Computed values

compound  symmetry  case  method  remark  result
monoclinic (P21/c) Hf0.75Zr0.25O2 with Ba on 6.25% of the cation sites and compensating vacancies on 3.12% of the O sites  -  stress-free, one quasi-random Hf23Zr7Ba2O62 cell  r2SCAN  not checked against measurements  min(apc, bpc, cpc) 5.111 Å; intermediate pseudo-cubic cell parameter 5.259 Å; longest pseudocubic axis 5.311 Å
amorphous 1:2:1 indium-gallium-zinc oxide  -  Ga atom (bonded to 5 O; 3.39 Å from the defect) at an O vacancy holding one H (charge -1; as H on metal; the missing O was bonded to 1 In and 2 Ga; nearest metals Ga at 1.7 Å, Ga at 2.1 Å, Ga at 2.5 Å, In at 3.2 Å and In at 3.4 Å)  r2SCAN  such values missed their lab check; a learned potential made the glass; metals trap two of the electrons, and in HSE06 such forms are almost never as stable as charge +1; includes a lasting rearrangement of the glass  C_Q(⁷¹Ga) -16.9 MHz; asymmetry parameter η of the electric field gradient tensor 0.58
amorphous indium gallium oxide with an atomic In:Ga ratio of 2:1  -  In atom (bonded to 5 O; 2.75 Å from the defect) at interstitial H (charge -1; as a hydroxyl; nearest metals Ga at 2.6 Å, In at 2.7 Å, In at 2.7 Å, In at 2.8 Å and Ga at 3.0 Å)  HSE06 on r2SCAN geometries  such values missed their lab check, which had only other elements; a learned potential made the glass; it may ionize in a larger cell; metals trap two of the electrons, and in HSE06 such forms are almost never as stable as charge +1; the sign means little, as η is near 1  quadrupole coupling constant C_Q of ¹¹⁵In 112 MHz
the aqueous cleavage of the Si-N bond of Si(NH2)(OH)2-N(SiH3)2 (a cluster model of silicon nitride) by HF with H3PO4  -  3 further explicit waters, etchant at 1 mol/L, its parts already together, associative path  PBE0-D3(BJ)/SMD//B3LYP-D4  this method missed its lab check; the change with temperature is unreliable; probably overstates the barrier, as another protonated group would leave first; ωB97M-V's Si-N barriers are far below those from measured etch rates  log10 of the Eyring rate constant per bond (s⁻¹) at 80 °C and 1 M preassociated etchant 9.0; log10 of the Eyring rate constant per bond (s⁻¹) at 160 °C and 1 M preassociated etchant 9.5
TiSi2  Fddd  free-standing 0.87 nm thick (111) film, with a the shortest axis and c the longest, 14 atomic layers, both faces Si-terminated and cut 0.28 Å above the next Si layer, with 4.4 F atoms/nm² adsorbed in an ordered layer on the top face, 300 K, current along [1-10]  r2SCAN  not checked against measurements; for the clean film: partly reconstructed from the ideal cut  G_bal/G_bal,clean along the same crystal direction 0.796
rhombohedral YOF  R-3m  interstitial Cr  HSE06  a lower state may be missing; this method missed its lab check on levels  ZPL position for electron capture by a center of charge +3 4.10 eV; structural relaxation energy after a defect of charge +3 captures an electron 2.38 eV; peak emission energy Eem for electron capture at charge +3 (if radiative) 1.72 eV; emission FWHM at room temperature for electron capture in charge state +3 0.94 eV
Ru  Fm-3m, cubic  substitutional S solute on the Ru site at a coherent (111) twin boundary  r2SCAN  -  Bader charge on S at the site closest to the fault plane -0.58 e; nearest-neighbor distance of S on the site nearest the fault plane 2.441 Å; net atomic charge of S from Bader analysis, far from the fault -0.59 e; nearest-neighbor distance of S far from the fault 2.383 Å; relaxation volume Ω_rel in the bulk-like region distant from the fault 2.2 Å³
TiN(111) with a complete NH monolayer at the would-be N positions  -  F atom (bonded to Ti of the surface; accepting an H bond from N; one of 2 alike) of reacted F2 (split into 2 × F (on Ti)), adsorbed at an areal density of 1.08/nm²  r2SCAN on r2SCAN+rVV10 geometries  an idealized termination; other products may be lower  Q_Bader of F (ground state) -0.70 e; net Bader charge of the core-ionized fluorine atom, core-hole charge included 0.00 e; ΔN_Bader of the adsorbate (core-hole state minus ground state, overestimates charge transfer) 0.32; difference between the highest and lowest initial-state F 1s shifts of like atoms 0.17 eV
m-ZrO2  -  O self-interstitial paired with a Ge-for-Zr substitution, charge +1, C1 symmetry, atom: the defect's O, with 1 O and 2 Zr as neighbours  r2SCAN  -  single-atom spring constant k_max along the stiffest direction with all other atoms clamped 38.1 eV/Å²; intermediate principal value of the onsite force-constant tensor Φii (all other atoms clamped) 10.8 eV/Å²; smallest eigenvalue of the on-site force-constant matrix with all other atoms held fixed 3.55 eV/Å²
one Nb atom on suspended monolayer 1H-MoS2 where the two S atoms of one column are both exchanged for O  -  -  rev-vdW-DF2 on r2SCAN+rVV10 geometries  the same calculation in r2SCAN+rVV10 missed its lab check  penetration transition-state energy vs. free atom -1.74 eV; ETS for penetration vs. adatom on the pristine sheet 1.23 eV
decomposition of adsorbed Rh(acac)3 to adsorbed Rh(acac)2 and adsorbed acetylacetonate on the rhodium (211) surface precovered with 11.2 boron atoms per square nanometer  -  1.78 nm² cell, acac: acetylacetonate  RPBE//rev-vdW-DF2  the surface itself rearranges; DFT didn't follow the whole path; the reactant is unbound in this method, so this means little  forward barrier Ea,fwd, referenced to the adsorbed reactant 1.87 eV
θ-Al2O3  C2/m, monoclinic  Al-site vacancy paired with a N-for-O substitution, charge +1, spin 1/2, on the Al site with 4 O at a mean 1.77 Å and the O site with 3 Al at a mean 1.83 Å, about C1 symmetry, nucleus: N with 1 O at 1.20 Å, part of the defect and with the most spin  r2SCAN on HSE06 geometries  in a test radical the isotropic part was over 25% off the all-electron value  a_iso(¹⁴N) 34.9 MHz; axial part b of the ¹⁴N hyperfine interaction (A∥ = a_iso + 2b) 44.6 MHz
P-site-doped GaP (F-43m) with 7.7×10²⁰ Te atoms per cm³ (3.12% of that sublattice)  -  periodic charge-neutral doping, pristine r2SCAN lattice constants, SOC not included  r2SCAN  the same calculation in HSE06 missed its lab check  calculated change in Eg on adding as many electrons to the undoped host in jellium -0.009 eV
4H-SiC  -  Be-for-Si substitution paired with an Al-for-Si substitution, most stable geometry for each charge state  HSE06  the spin is unsure; its two charges lie on unlike sites or axes; not checked against measurements  thermodynamic transition level ε(0/-1) relative to the valence band maximum at a hydrostatic volumetric strain of -1.5% 0.314 eV; thermodynamic transition level ε(0/-1) relative to the valence band maximum at a hydrostatic volumetric strain of +1.5% 0.307 eV; (0/-1) charge transition level above the VBM at -2% biaxial strain in the (001) plane 0.212 eV; (0/-1) charge transition level above the VBM at +2% biaxial strain in the (001) plane 0.314 eV; (0/-1) charge transition level above the VBM at -1% strain under uniaxial stress along [100], most favorable defect orientation 0.227 eV; (0/-1) charge transition level above the VBM at +1% strain under uniaxial stress along [100], most favorable defect orientation 0.296 eV
P-site-doped GaP (F-43m) with 7.7×10²⁰ S atoms per cm³ (3.12% of that sublattice)  -  periodic charge-neutral doping, pristine r2SCAN lattice constants, SOC not included  r2SCAN  not checked against measurements; the sampled k-points may miss some valleys  EF − EC (undoped host with the same number of electrons in jellium) 0.216 eV
HfSiO4  I4_1/amd, tetragonal  H at an interstitial site paired with an Al-for-Si substitution, charge +1, spin 1/2, about C1 symmetry, nucleus: Al with 4 O at 1.68 to 1.81 Å, part of the defect, 1.81 Å from the atom with the most spin  HSE06  -  ²⁷Al quadrupolar coupling constant -19.5 MHz; ηQ 0.59; net unpaired spin inside the atomic Voronoi polyhedron -0.004 electrons; Ns↑ − Ns↓ in the atom's PAW sphere -0.002 electrons; Np↑ − Np↓ in the atom's PAW sphere -0.005 electrons; d-orbital spin population in the atom's PAW sphere 0.001 electrons
reaction 1/2 [Cu(iPr-amd)]2(g) + 1/2 Al(CH3)3(g) → Cu(s) + 1/2 Al(iPr-amd)(CH3)2(g) + 1/2 HiPr-amd(g) + 1/4 C2H4(g)  -  HiPr-amd: N,N'-diisopropylacetamidine, iPr-amd: N,N'-diisopropylacetamidinate  ωB97M(2) with measured sublimation enthalpies  the same calculation in ωB97M-V missed its lab check  ΔrH(298 K) -0.70 eV
hydroxylated m-HfO2(-111) surface (OH coverage: 2.3 nm⁻² terminal, 2.3 nm⁻² bridging)  -  band of the antisymmetric Hf-O stretch of O bonded to four Hf (mixed with the Hf-O stretch of OH bonded to two Hf; one mode per cell) at the reacting site after the step O-HfCl3* + H2O → O-HfCl2(OH)* + HCl (earlier: HfCl4 binds at O-H and loses Cl as HCl), 1.3 nm² surface cell  PBEsol  such values missed their lab check in r2SCAN+rVV10; the product may have lower forms; less sure, as it couples to atoms that were held  harmonic vibrational frequency 505 cm^-1
RuSi  Pm-3m, cubic  Ir-for-Si substitution  PBEsol on r2SCAN geometries  not checked against measurements  Ir impurity formation energy, referenced to bulk Ir and bulk Si 3.12 eV
adsorbed C atom on the Mo(100) surface  -  1.3 carbon atoms per square nanometre, energetically most favourable site  RPBE on rescaled rev-vdW-DF2 geometries  the same calculation in rev-vdW-DF2 missed its lab check on pure metals  E_ads = E(slab + C) − E(slab) − [E(CH4, gas) − 2 E(H2, gas)] 0.12 eV
gaseous Ta(SiMe3)F4  -  name: tetrafluoro(trimethylsilyl)tantalum  binary-encounter-Bethe (BEB) theory on G0W0 levels//ωB97X-D3(BJ)  not checked against measurements  Maxwellian electron-impact ionization rate coefficient at Te = 2 eV 3.1e-16 m³/s; Maxwellian electron-impact ionization rate coefficient at Te = 3 eV 2.9e-15 m³/s; Maxwellian electron-impact ionization rate coefficient at Te = 5 eV 2.2e-14 m³/s; Maxwellian electron-impact ionization rate coefficient at Te = 10 eV 1.3e-13 m³/s
zb-ZnS(110), bare  -  etch step *ZnBr + HBr(g) → *ZnBr-Br + H (on 1 S), where Br is shared with Zn (HBr splitting its H-Br bond; once the site has reacted with 1 HBr), 1.22 nm² supercell  ωB97M-V//r2SCAN+rVV10  not checked against measurements; a higher saddle may lie on the way; the saddle covers only a later part of the step; the saddle covers only part of the step  reverse reaction barrier 0.18 eV
decomposition of HCOOH* into HCOO* and H* over Ir(211) with MeCp preadsorbed at 1.6 × 10¹⁴ cm⁻²  -  supercell area of 1.82 nm²  optB88-vdW//rev-vdW-DF2  the same calculation in rev-vdW-DF2 missed its lab check on clean surfaces' barriers; any barrier to entering the layer is left out  saddle-point energy with respect to the gaseous reactant -0.94 eV
WSi2  I4/mmm, tetragonal  K-for-Si substitution, rich limits from the elemental reference phases or the onset of spontaneous vacancy formation, neglecting secondary compound phases  optB86b-vdW on r2SCAN geometries  not checked against measurements; may not be converged with the cell's size  defect formation energy of dissolved K, W-rich chemical potentials, bulk K reference 5.99 eV; defect formation energy of dissolved K, Si-rich chemical potentials, bulk K reference 6.45 eV
c-In2O3  -  In-site vacancy paired with a W-for-In substitution, charge +1, spin 1/2, on the In site with 6 O at a mean 2.18 Å and the In site with 6 O at a mean 2.19 Å, about C1 symmetry, nucleus: In with 6 O at 2.11 to 2.22 Å, 2.16 Å from the atom with the most spin  DD-PBE0 on HSE06 geometries  this charge is never the stable one; the isotropic part lacks core polarization  ¹¹⁵In isotropic hyperfine constant -123 MHz; anisotropic ¹¹⁵In hyperfine interaction constant b (A∥ = a + 2b) -1.97 MHz
a-InGaZnO4 at a low density of 4.75 g/cm³  -  O atom (neighbours Ga at 1.87 Å (which has 4 O), In at 2.09 Å (6 O), In at 2.12 Å (5 O)), undefected host, quenched structure no. 5, broadening width 1 eV, energies corrected to reproduce the experimental peak in ZnO  r2SCAN with a full core hole  such values missed their lab check; a learned potential made the glass  E_onset (O K-edge, σ = 0.25 Mb) 531.57 eV; spectral centroid Ec of the oxygen K-edge absorption in the range 528 to 548 eV 538.48 eV; O K-edge XAS peak position (1st of 3 peaks) 533.2 eV; O K-edge NEXAFS peak energy (2nd peak out of 3) 536.2 eV; hν at O K-edge XAS peak 3 of 3 538.1 eV
clean (2 × 1) Si(001) surface  -  band of the bend of GeH bonded to three Si (2 modes per cell) at the reacting site after the step NH3(g) → NH2* + H* (at neighbouring atoms of two dimers in one row (bare Ge and bare Ge)), 2.4 nm² surface cell  r2SCAN+rVV10  not checked against measurements; the product may have lower forms  per-cell infrared absorption intensity for light polarized normal to the surface 0.2 km/mol
amorphous gallium zinc oxide with an atomic Ga:Zn ratio of 2:1  -  O atom (neighbours Ga at 1.90 Å (which has 3 O), Ga at 1.93 Å (5 O), Zn at 2.12 Å (4 O), Ga at 2.14 Å (5 O); 3.04 Å from the defect) at an O vacancy holding one H (charge 0; as H on metal; the missing O was bonded to 2 Ga and 2 Zn; nearest metals Ga at 1.8 Å, Ga at 2.0 Å, Zn at 2.1 Å, Zn at 2.7 Å and Zn at 2.8 Å)  HSE06 on r2SCAN geometries  not checked against measurements; a learned potential made the glass; this form is never the stable one in HSE06  isotropic ¹⁷O hyperfine constant a_iso -85.0 MHz; smallest-magnitude principal component of the oxygen-17 hyperfine interaction -72.0 MHz; ¹⁷O hyperfine coupling Ayy (intermediate-magnitude principal value) -72.0 MHz; principal ¹⁷O HFCC (largest in magnitude) -112 MHz
Ni(acac)2 adsorbed on Ni/Si-terminated NiSi(010) (axes b < a < c)  -  acac: acetylacetonate  rev-vdW-DF2  -  ΔE_ZPE upon adsorption -0.08 eV; net adsorbate charge (Bader partitioning of the electron density) -2.54 e; work function change upon adsorption at one adsorbate per 1.73 nm² -0.98 eV; highest harmonic wavenumber of the adsorbate 3095 cm^-1
amorphous In-Ga-Zn oxide (In:Ga:Zn = 3:2:1)  -  Ga atom (neighbours O at 1.85, 1.91, 2.04 and 2.09 Å; H at 1.62 Å; nearest metal In at 3.07 Å; 1.62 Å from the defect) at an O vacancy holding one H (charge -1; as H on metal; the missing O was bonded to 2 In and 1 Ga; nearest metals Ga at 1.9 Å, In at 2.3 Å, In at 2.3 Å, In at 3.3 Å and In at 3.5 Å)  HSE06 on r2SCAN geometries  such values missed their lab check; a learned potential made the glass; it may ionize in a larger cell; metals trap two of the electrons, and in HSE06 such forms are almost never as stable as charge +1  C_Q(⁷¹Ga) -28.4 MHz; asymmetry parameter η of the electric field gradient tensor 0.26
dimerized Ge(100)-(2×1) surface with one H per dimer atom, after 18.8 O/nm² are adsorbed  -  reaction O(g) → O(surface), 1.28 nm² supercell  RPBE//r2SCAN+rVV10  r2SCAN+rVV10 missed its lab check on metals; a rebuilt layer, which a real surface needn't reach  average reaction energy from zero to this coverage -5.17 eV
gas-phase dissociative electron attachment e⁻ + V(OMe)3 → V(OMe)2⁻ + OCH3  -  -  CCSD(T)//ωB97X-D3(BJ)  not checked against measurements; spin-contaminated  0 K thermochemical threshold energy 3.26 eV